Computed values

formula	space group	system	functional	remark	surface energy [J/m2]
CuGaPCl	R3m, #160	(112̄0) surface, t_film = 3.9 Å	RPBE	doubtful: it includes the strain energy of another functional's geometry	0.20
Gd2O3	R-3c	(0001) surface, 7.5 Å film	rigid-ion Morse (force field)	-	1.24